Simulation summary

At the DFT-r2SCAN level, KPuO2 in R-3m shows a calculated E_g of 0.37 eV.
At the r²SCAN+rVV10 level, Ba2GdInSe5 in Cmc21 shows a ΔE to next VB (same spin) of 0.00 eV.
According to DFT-r2SCAN, Ca5Rh2Zn5 in C2/m has a bandwidth of hyperbolic dispersion of 0.00 eV and a mean imaginary dielectric constant ε₂ due to interband transitions at wavelengths of 800 to 2500 nm of 34.
According to DFT-r2SCAN, Pt2CuGe in Fmmm has a cell volume per atom of 14.2 Å3/atom.
At the DFT-r2SCAN level, SnNi9Sc2 in P4/mmm shows a bulk modulus B of 170 GPa.
According to DFT-r2SCAN, Ir3RuLa2P4 in P-4m2 has a mean imaginary dielectric constant ε₂ due to interband transitions at wavelengths of 800 to 2500 nm of 20.
At the DFT-r2SCAN level, RhRb2F6 in P-3m1 shows an electron density-of-states effective mass of 14 m_0, an electron effective density of states (Nc) at 300 K of 1.3e+21 cm^-3, a CB1–CB2 separation within the CBM spin channel of 2.19 eV, a hole effective mass of 19 m_0, a density of states effective mass of holes of 20 m_0 and a VB effective density of states at 300 K of 2.2e+21 cm^-3.
According to r²SCAN+rVV10, C20H32O2Si4 in P-1 has an electron effective mass of 18.00 m_0.
According to DFT-r2SCAN, LiLuPtPb in F-43m has a Lu 5d orbital occupancy per atom of 2.3, a centre of gravity of the occupied Lu 5d states with respect to the Fermi energy of -2.79 eV, a Lu 4f orbital occupancy per atom of 14, a centre of gravity of the occupied Lu 4f states with respect to the Fermi energy of -5.26 eV, a Pt 5d orbital occupancy per atom of 9.0 and a centre of gravity of the occupied Pt 5d states with respect to the Fermi energy of -3.74 eV.
According to DFT-r2SCAN, PdHf4C3 in R-3m has a Hf 5d orbital occupancy per atom of 2.8, a Pd 4d orbital occupancy per atom of 9.2, a centre of gravity of the occupied Pd 4d states with respect to the Fermi energy of -3.54 eV, a C 2p orbital occupancy per atom of 3.3 and a centre of gravity of the occupied C 2p states with respect to the Fermi energy of -3.41 eV.
According to DFT-r2SCAN, Mg4RhPdSi2 in P-6m2 (remark: metallic, and in good metals electrons carry most of the heat) has a B/G of 1.49, a compressional wave velocity of 6.37 km s⁻¹, a transverse sound velocity of 3.79 km s⁻¹, an average speed of sound of 4.20 km s⁻¹, a θ_Debye of 487 K and a glass limit of κ_lat of 1.2 W/m·K.
At the r²SCAN+U level, V6O7F5 in P1 shows a heat of formation of -2.76 eV atom⁻¹.
According to DFT-r2SCAN, L12 LaTl3 in Pm-3m has an interband ε_2 at 3 eV of 7.6 and an interband ε_2 at 5 eV of 4.9.
According to DFT-r2SCAN, GaZn2Cu in Cmcm has an average Bader volume of Cu of 13.7 Å3, an average Bader volume of Zn of 14.0 Å3 and an average Bader volume of Ga of 16.0 Å3.
According to DFT-r2SCAN, CaAg(SeO3)2 in C2/c has an Ag 4d orbital occupancy per atom of 9.4, a centre of gravity of the occupied Ag 4d states with respect to the top of the valence band of -3.41 eV, a Se 4p orbital occupancy per atom of 2.1, a centre of gravity of the occupied Se 4p states with respect to the top of the valence band of -5.20 eV, an O 2p orbital occupancy per atom of 4.9 and a centre of gravity of the occupied O 2p states with respect to the top of the valence band of -3.07 eV.
At the DFT-r2SCAN level, Al7Au in Fm-3m shows a cell volume per atom of 15.9 Å3/atom.